DFT results

## CSe2 (Pbcn, no. 60)
r2SCAN+D3(BJ) results
remark: doubtful
CBM effective mass: 1.11 m_0